## NiMnAc2O6 (R-3)
PBE+U results
ΔEf: -2.70 eV/atom

## TlCdF3 (I4/mcm)
DFT-PBE results
ΔEf: -2.02 eV/atom

## CoGe(BO3)2 (R-3), double counting: following, kelvin: 1200
PBEsol+DMFT at 1200 K, paramagnetic results
paramagnetic DMFT band gap: 3.5 eV
DMFT long-time local moment along one axis in the paramagnetic state, maximum over sites: 2.9 μB
max. local √⟨m_z²⟩ (DMFT): 2.92 μB

## NaPS2 (R-3m)
DFT-HSE06 results
theoretical smallest direct gap: 1.85 eV
mass per unit volume: 2.68 g/cc
formation energy with respect to competing phases: 397 meV atom⁻¹

## Mo2BaO4 (P-1)
r2SCAN+U results
mass per unit volume: 6.00 g/cc
formation energy with respect to competing phases: 42 meV atom⁻¹

## PaInF6 (R-3)
HSE06, on r2SCAN's cells results
pressure coefficient of the HSE06 band gap: -342.8 meV per GPa
dE_g/d(ln V) (HSE06): 5.78 eV

## Pb2Rb2S3 (C2/c)
DFT-PBE results
magnetic moment: 0.00 Bohr magnetons per atom

## Cs3AgZn2As3 (P-62m)
r2SCAN+rVV10 results
ΔEf: -0.46 eV/atom

## CuNbS3 (P21/m)
r2SCAN+rVV10 results
area-normalized exfoliation energy: 20.6 meV Å⁻²

## Mg3TiCo4Ge4 (Pm)
DFT-r2SCAN results
theoretical E_gap: 0.00 eV

## NaRh2Sb2 (I4/mmm)
DFT-r2SCAN results
modulus of elasticity in shear: 12 GPa
modulus of elasticity: 33 GPa

## NaK5S3 (I-4m2)
HSEsol results
cell volume per atom: 31.2 Å³/atom

## Mn7PoO12 (Pmm2)
DFT-r2SCAN results
cell volume per atom: 10.6 Å³/atom

## sulvanite-type copper tantalum sulfide
DFT-PBE results
mass per unit volume: 4.85 g/cc
formation energy with respect to competing phases: -82 meV atom⁻¹
crystal binding energy relative to isolated atoms: 4.49 eV/atom

## BaLiP7 (R3m)
DD-r2SCANH with spin-orbit coupling results
theoretical E_gap: 2.62 eV

## Tl2AlCrF6 (I4/mmm)
r2SCAN+U results
mass per unit volume: 6.50 g/cc
formation energy with respect to competing phases: 142 meV atom⁻¹

## Au2TbCs5 (P4/nmm)
a learned potential, on a structure that the potential relaxed and DFT didn't results
volume of the MLFF-optimized structure without DFT optimization: 71.65 Å³/atom
E_f (MLIP energy and geometry, not DFT-relaxed): -0.166 eV/atom
energy relative to competing phases from a machine-learning potential, on a geometry optimized with the potential but not with DFT: 127 meV atom⁻¹

## bismuth oxysulphide (Pnnm)
DFT-r2SCAN results
mass per unit volume: 8.87 g/cc
formation energy with respect to competing phases: -29 meV atom⁻¹
crystal binding energy relative to isolated atoms: 3.68 eV/atom

## alpha-NaOH (Cmcm)
DFT-PBE results
mass per unit volume: 1.95 g/cc
formation energy with respect to competing phases: -113 meV atom⁻¹
crystal binding energy relative to isolated atoms: 3.48 eV/atom
experiment: density 2.03 g/cm³, cohesive energy 999.75 kJ/mol, or 3.4539 eV per atom (enthalpy of atomisation at 298.15 K)

## SrCuN (P42/mmc)
DFT-r2SCAN results
ΔEf: -0.52 eV/atom

## KLuCdF6 (P-6)
DFT-r2SCAN results
ΔEf: -3.45 eV/atom

## Mn2MgLiS4 (Pc)
DFT-r2SCAN results
largest site-resolved magnetic moment: 3.97 μB
magnetization: 0.61 T
absolute spin polarisation at the Fermi level: 100 %
energy by which FM order is favored over the best competing order: 8.7 meV per magnetic atom

## CoKO2 (Pna21)
r2SCAN+U results
magnetic moment: 0.00 Bohr magnetons per atom

## SnHgBaS4 (Ama2)
DFT-r2SCAN results
ΔEf: -1.04 eV/atom